bare Ru(0001), reaction Ru(cymene)(chd) → C16H21Ru* + H* (by C-H scission; Ru(cymene)(chd) = (1,3-cyclohexadiene)(p-cymene)ruthenium) at a full inhibitor layer of acetic acid (bound by AcOH → C2H3O2* + ½ H2; 7.6 per nm²), less one molecule per cell,, 1.57 nm² cell; r2SCAN+rVV10; Bader charge of the reacting C atom at the transition state -0.13 e; Bader charge of the reacting H atom at the transition state 0.02 e